DFT results

Q: What does N12 give for the (110) surface of cubic IrMg₂Nb (space group No. 216) (9.0 Å slab)?
A: The work function is 3.7 eV.

Q: What does HSE06 hybrid DFT give for the (100) surface of tetragonal ordered Hf₀.₅Zr₀.₅SnS₄ (space group No. 119) (4.2 Å slab)?
A: The mean distance to the nearest neighbour is 2.365 Å, the distance between the film's outermost nuclei is 3.632 Å and the shortest distance between two atoms is 2.357 Å.

Task: estimate the PET-OMat-S (machine-learned potential) result for hexagonal CoGeTi (space group No. 186).
Answer: elastic constant C44 60.38 GPa, Poisson's ratio (Hill average) 0.321, longitudinal speed of sound in a polycrystal 5.587 km/s, transverse speed of sound in a polycrystal 2.871 km/s and elastic Debye temperature 396.2 K

Task: estimate the HSE06 hybrid DFT result for orthorhombic BHf₂N (space group No. 63).
Answer: calculated band gap 0.0 eV

Q: What does r2SCAN meta-GGA give for Ga(Ni) in cubic NiTi₂ (space group No. 227) (on 1 of 8 sublattice sites)?
A: The density of states within about 0.4 eV of the Fermi level is 1.187 states/eV per atom.

Task: estimate the r2SCAN meta-GGA result for the (101̄1) surface of hexagonal Ag₂Ti (space group No. 191) (6.7 Å slab).
Answer: mean distance to the nearest neighbour 2.629 Å, distance between the film's outermost nuclei 5.122 Å and shortest distance between two atoms 2.435 Å

Task: estimate the r2SCAN meta-GGA result for Mo(Si) in cubic trivanadium silicide (on 1 of 8 sublattice sites).
Answer: lattice constant a 4.696 Å, mean distance from the doped site to its 12 nearest neighbours 2.666 Å and change in volume per atom 0.896 %

Task: estimate the r2SCAN+rVV10 result for V(Sn)⁰ (site 1 of 4) in monoclinic Co₂La₃Sn₇ (space group No. 10) (24 atoms per supercell).
Answer: density of states within about 0.4 eV of the Fermi level 0.616 states/eV per atom

Task: estimate the DFT (PBEsol) result for B2 ErZn (space group Pm-3m).
Answer: density of states within about 0.2 eV of the Fermi level 2.836 states/eV per atom, mean Fermi velocity 1.030 10⁵ m/s, spin polarisation near the Fermi level -78.15 % and largest spin moment on one atom 2.456 μB

Q: What does DFT (PBEsol) give for V(S)⁰ (site 2 of 3) in monoclinic ordered HfS₁.₅Se₀.₅ (space group No. 11) (24 atoms per supercell) (remark: doubtful: the moment doesn't fit the electron count, so bands are partly filled on this k-mesh)?
A: The calculated widest gap near the Fermi level is 0.292 eV and the calculated gap between filled and empty levels is 0.000 eV.

Task: estimate the HSE06 hybrid DFT result for P substituting for Se (site 3 of 3) in Pb4SnS2Se3 (space group R3m) (1 in 12) (remark: doubtful: it includes the strain energy of another functional's geometry).
Answer: substitution energy 1.7 eV

Task: estimate the DFT (PBEsol) result for V(Mo)⁰ in monoclinic MoTa₃W₃ (space group No. 8) (28 atoms per supercell).
Answer: density of states within about 0.4 eV of the Fermi level 0.736 states/eV per atom

Q: What does r2SCAN+D3(BJ) give for Se(Te) in trigonal BiGeTe₃ (space group No. 162) (on 1 of 18 sublattice sites)?
A: The substitution energy is -0.3 eV.

Task: estimate the PBEsol+DMFT result for V(Fe)⁰ in trigonal FeGe₃Mn₄ (space group No. 162) (32 atoms per supercell).
Answer: largest lasting moment of a d shell in the paramagnet 3.137 μB and largest instantaneous moment of a d shell 3.383 μB

Task: estimate the HSE06 hybrid DFT result for v(O)⁰ (site 3 of 3) in monoclinic Hf₃O₈V (space group No. 12) (36 atoms per supercell) (remark: doubtful).
Answer: calculated widest gap near the Fermi level 1.798 eV

Q: What does r2SCAN meta-GGA give for the (100) surface of Mg3Ru (space group I4/mmm) (6.1 Å film) (remark: doubtful: the cell's symmetry or starting geometry may have kept it from a lower structure)?
A: The surface energy is 1.1 J/m².